Within HSE06-D3(BJ)//r²SCAN+rVV10 with a CCSD(T) cluster correction, the etch step (*N)2SiF2 + HCl(g) → (*N)SiClF2 + *NH (HCl breaking the Si-N back bond; once the site has reacted with 1 HF; the site also has a dative bond to *NH2) on β-Si3N4(0001) with 6.0 F and 6.0 NH per nm² (1.50 nm² cell) (remark: r2SCAN+rVV10 missed its lab check on barriers; other bonds change too) is found to have a reverse barrier of 3.06 eV.

Within HISS, a Si dangling bond (backed by two Si and one Ge, a centre of the Pb family) near the interface of SiO2 on Si0.5Ge0.5(001) strained to Si (0.9 Å into the Si0.5Ge0.5 from interface 1, total charge 0, reaction: Si-H → bare Si + H in a nearby bond) (remark: one path at one site in one model; more than one step, with one saddle converged; the products have a lower arrangement; the same calculation in HSE06 missed its lab check) is found to have a reverse barrier of 0.71 eV.

The reaction Sn-O-H* + SiMe3(NMe2) → Sn-O-SiMe3* + HNMe2 (next cycle's ligand exchange; following O-H* + SnCl4 → O-SnCl3* + HCl and then O-SnCl3* + H2O → O-SnCl2(OH)* + HCl and then O-SnCl2(OH)* + H2O → O-SnCl(OH)2* + HCl and then O-SnCl(OH)2* + H2O → O-Sn(OH)3* + HCl; the grafted Sn is bonded to one O and one OH of the surface) on α-cristobalite SiO2(101) surface with 4.9 single silanol groups/nm² (1.63 nm² surface cell) was studied in r²SCAN+rVV10 (remark: this method missed its lab check on barriers; a barrierless path may exist; a higher saddle may lie on the way; the reference surface relaxed to a lower form; the saddle covers only a later part of the step; the saddle covers only part of the step; the starting fragment isn't quite the equation's), where its reverse barrier (from the adsorbed products) equals 0.72 eV.

Within rev-vdW-DF2//r²SCAN+rVV10, the etch step *GaF + *NH + HF(g) + H2O(g) → *GaF-F + *NH-H + H2O(g) (HF splitting its H-F bond over GaF and NH, with H2O as the proton's relay) on GaN(10-10) with each surface Ga terminated by one F and each surface N by one H (0.99 nm² supercell) (remark: not checked against measurements; a higher saddle may lie on the way; the saddle covers only a later part of the step; the saddle covers only part of the step) is found to have a reverse barrier (from the adsorbed products) of 0.30 eV.

Within r²SCAN+rVV10, a Si dangling bond back-bonded to three Si atoms near the HfSiO4/Si(001) interface (0.6 Å into the Si from interface 1, the upper (001) face of Si against HfSiO4, total charge 0, reaction: Si• + H2S → Si-SH + H) (remark: one path at one site in one model; a route with other bond changes is lower; the released atom ends up bonded, not free; an end point may not be fully relaxed; more than one step, with one saddle converged; not checked against measurements) is found to have a reverse barrier of 0.37 eV.

Within HSE06-D3(BJ)//r²SCAN+rVV10, the reaction Ge2H5* + H* → GeH2* + GeH4(g) (elimination from an adsorbed fragment; the group's GeH3 leaves with the other site's H, and its Ge atom bonds to that site) at the two atoms of one dimer (Ge-Ge2H5 and Ge-H) on otherwise passivated Si(001)-(2×1):H surface (2.36 nm² surface cell) (remark: not checked against measurements; other bonds change too) is found to have a reverse barrier (largest rise from a minimum to a saddle) of 1.05 eV.

The reaction SiH4(g) → SiH3* + H* (dissociative adsorption) at two atoms of one trimer (bare As and bare As) on GaAs(111)B-2×2 free of foreign adsorbates (surface cell area 1.66 nm²) was studied in HSE06-D3(BJ)//r²SCAN+rVV10 (remark: r2SCAN+rVV10 missed its lab check on barriers; a lower path may exist; other bonds change too), where its reverse barrier equals 0.54 eV.

Within RPBE//r²SCAN+rVV10, the reaction N-H* + SiH2(NEt2)2 → N-SiH2(NEt2)* + HNEt2 (first ligand exchange) on TiN(111) terminated by a full NH layer at the next N lattice sites (surface cell area 0.93 nm²) (remark: r2SCAN+rVV10 missed its lab check on barriers; a higher saddle may lie on the way; crowded by its periodic images; the by-product is still bonded) is found to have a reverse barrier (from the adsorbed products) of 0.23 eV.

The etch step *Al + *NH + HCl(g) + H2O(g) → *Al-Cl + *NH-H + H2O(g) (HCl splitting its H-Cl bond over Al and NH, with H2O as the proton's relay) on AlN(10-10) with each topmost Al capped by one OH and each topmost N by one H (0.93 nm² supercell) was studied in rev-vdW-DF2//r²SCAN+rVV10 (remark: not checked against measurements; a higher saddle may lie on the way; a lower path may exist; the saddle covers only a later part of the step; the saddle covers only part of the step; the surface is metastable, as it has a lower form), where its reverse barrier (from the adsorbed products) equals 0.13 eV.

Within r2SCAN meta-GGA, a Si dangling bond back-bonded to three O atoms near the interface of SiO2 on Si0.75Ge0.25(110) strained to Si (4.3 Å into the amorphous SiO2 from interface 2, total charge 0, reaction: Si-H + HCl → Si-Cl + H2) (remark: one path at one site in one model; not checked against measurements) is found to have a reverse barrier of 2.51 eV.

The etch step (*Ge)2(*GeBr)GeBr + F(g) → (*Ge)2GeBrF + *GeBr• (F• breaking the Ge-Ge dimer bond) on Ge(100)-(2×1), with one Br on each dimer atom (1.28 nm² cell) was studied in rev-vdW-DF2//r²SCAN+rVV10 (remark: r2SCAN+rVV10 missed its lab check on barriers; a barrierless path may exist; any barrier to the etchant's arrival is left out; its electronic state is in doubt; semilocal DFT tends to lower or remove radicals' barriers; the saddle covers only a later part of the step; the saddle covers only part of the step), where its reverse barrier equals 0.05 eV.

Within rev-vdW-DF2//r²SCAN+rVV10, the etch step *InF3 + *O + HF(g) + HF(g) → *InF3-F + *O-H + HF(g) (HF splitting its H-F bond over InF3 and O, with a second HF as the proton's relay) on fluorinated Ia-3 In2O3(111) carrying 10.1 F per square nanometre (at a site with one In that starts bonded to O at 2.09, O at 2.17, O at 2.29, F at 2.11, F at 2.16 and F at 2.24 Å, 1.78 nm² cell) (remark: not checked against measurements; a higher saddle may lie on the way; a lower path may exist; a surface atom is also pulled from its site; the saddle covers only a later part of the step; the saddle covers only part of the step; the surface has many forms, and lower ones may exist) is found to have a reverse barrier (from the adsorbed products) of 0.37 eV.

Within HSE06-D3(BJ)//r²SCAN+rVV10, the reaction O-Hf(NMe2)3* + H2O → O-Hf(NMe2)2(OH)* + HNMe2 (co-reactant's ligand exchange; following O-H* + Hf(NMe2)4 → O-Hf(NMe2)3* + HNMe2; the grafted Hf is bonded to one O and one OH of the surface) on a-Ta2O5 surface, OH coverage 4.7 nm⁻² (surface cell area 1.27 nm²) (remark: r2SCAN+rVV10 missed its lab check on barriers; a barrierless path may exist; a lower path may exist; one patch of a glass that a learned potential made; other bonds change too; the starting surface has a lower form) is found to have a reverse barrier (from the adsorbed products) of 1.01 eV and an overall barrier (largest rise from any state to a later one, desorption included) of 0.45 eV.

Within HSE06-D3(BJ)//r²SCAN+rVV10, the reaction SiH3* → SiH2* + H* (decomposition of an adsorbed fragment; the group's H moves to a surface Si atom that is two bonds from its site) at the two atoms of one dimer (Si-SiH3 and Si-H) on otherwise clean silicon(001)-2×1, strained by +3.0% in-plane (surface cell area 2.51 nm²) (remark: r2SCAN+rVV10 missed its lab check on barriers; a bare dimer is flat rather than buckled in some state; a spin crossing wasn't calculated; its electronic state is in doubt; on this stretched face a flat dimer may be lower) is found to have a reverse barrier of 0.46 eV.

Within RPBE, a normal Si–O bond close to the interface of nitrided SiO2 on Si(001) (0.9 Å into the amorphous SiO2 from interface 1, total charge 0, reaction: among the atoms of Si-O + H2O, a step that breaks O-H and forms Si-O and O-H) (remark: one path at one site in one model; a more direct path may be much lower; a higher saddle may be missing; not checked against measurements) is found to have a reverse barrier of 0.46 eV.

an O vacancy near the interface of HfO2 on Si(001) (2.7 Å into the amorphous HfO2 from interface 1, the upper (001) face of Si against HfO2, total charge +2, reaction: H in the O vacancy + H on a nearby anion → the vacancy + H2) was studied in HSE06 hybrid DFT (remark: one path at one site in one model; the vacancy has moved by the end; not checked against measurements), where its reverse barrier equals 1.62 eV and its reaction energy (final less initial state) equals -0.62 eV.

Within HSE06-D3(BJ)//r²SCAN+rVV10, the etch step *PH2 + *PH → *P + PH3(g) (PH3 forming from PH2 and a neighbouring PH; once the site has reacted with 3 HCl) on clean (110) surface of InP (surface unit cell of 1.47 nm²) (remark: not checked against measurements; a higher saddle may lie on the way; the initial surface may have a lower form; the reference surface relaxed to a lower form; the saddle covers only a later part of the step; the saddle covers only part of the step) is found to have a reverse barrier (from the adsorbed products) of 0.27 eV.

nitrogen vacancy near the interface of (0001)-oriented GaN with Al2SiO5 (6.2 Å into the GaN from interface 2, the N face, (000-1), of GaN against Al2SiO5, total charge +2, reaction: H in the N vacancy → the vacancy + H on a nearby anion) was studied in HSE06 hybrid DFT (remark: one path at one site in one model; the products have a lower arrangement; not checked against measurements), where its reverse barrier equals 0.92 eV and its reaction energy (final less initial state) equals 1.39 eV.

Within HSE06-D3(BJ)//r²SCAN+rVV10, the etch step *AlBr + HBr(g) → *AlBr-Br + H (on 1 Br) (HBr splitting its H-Br bond; once the site has reacted with 1 HBr) on clean amorphous Al2O3 surface (one Al whose initial neighbour distances are O 1.71, O 1.79, O 1.82, Br 2.27 Å, in a 1.11 nm² cell) (remark: not checked against measurements; a lower path may exist; one patch of a glass that a learned potential made; other bonds change too; the product isn't quite the equation's) is found to have a reverse barrier of 0.73 eV.

Within RPBE//r²SCAN+rVV10, the etch step *ZnF2 + *O + HF(g) + H2O(g) → *ZnF2-F + *O-H + H2O(g), where F is shared with Zn and Zn (HF splitting its H-F bond over ZnF2 and O, with H2O as the proton's relay) on fluorinated wurtzite ZnO(0001), with 5.6 bridging F per nm² (surface unit cell of 1.08 nm²) (remark: not checked against measurements; a higher saddle may lie on the way; other bonds change too; the barrier may be largely the molecule's release from another site; the polar slab has an unscreened field; the product isn't quite the equation's) is found to have a reverse barrier (from the adsorbed products) of 1.03 eV.

Within RPBE//r²SCAN+rVV10, the etch step *Hf + *OH + HF(g) + NH3(g) → *Hf-F + H2O(g) + NH3(g) (HF turning OH into H2O, with NH3 as the proton's relay) on hydroxylated monoclinic HfO2(001), with 7.6 bridging OH per nm² (surface unit cell of 1.06 nm²) (remark: not checked against measurements; a barrierless path may exist; a higher saddle may lie on the way; the product is barely a minimum; the saddle covers only a later part of the step; the saddle covers only part of the step) is found to have a reverse barrier (from the adsorbed products) of 0.05 eV.

an O vacancy near the interface of orthorhombic HfO2(100) on amorphous Al2O3 (0.0 Å into the amorphous Al2O3 from interface 1, total charge +1, reaction: H in the O vacancy → the vacancy + H on a nearby anion) was studied in r2SCAN meta-GGA (remark: one path at one site in one model; the products have a lower arrangement; not checked against measurements), where its reverse barrier equals 0.04 eV and its reaction energy (final less initial state) equals 2.66 eV.

The reaction Sb(CH3)3(g) → Sb(CH3)2* + CH3* (dissociative adsorption) at two atoms of one trimer (bare As and bare As) on clean InAs(111)B-2×2 (1.92 nm² cell) was studied in HSE06-D3(BJ)//r²SCAN+rVV10 (remark: r2SCAN+rVV10 missed its lab check on barriers; other bonds change too), where its reverse barrier equals 1.97 eV.

Within HISS, a single nitrogen vacancy near the interface of fully strained Al0.25Ga0.75N on (0001)-oriented GaN (6.2 Å into the GaN from interface 2, the N face, (000-1), of GaN against Al0.25Ga0.75N, total charge +2, reaction: H in the N vacancy → the vacancy + H on a nearby anion) (remark: one path at one site in one model; the products have a lower arrangement; not checked against measurements) is found to have a reverse barrier of 0.99 eV and a reaction energy (final less initial state) of 1.68 eV.